Calculations on a Si dangling bond (backed by two Si and one O) near the interface of HfO2/SiO2 on Si(001) (model 2) (0.6 Å into the Si from interface 4, the lower (001) face of Si against SiO2) with HSE (remark: one site in one model; shallow levels aren't counted) yield a preferred charge state for a Fermi level at the Si valence-band edge of 1 e and a stable charge q with the Fermi energy at the bottom of the Si conduction band of 0.00 e.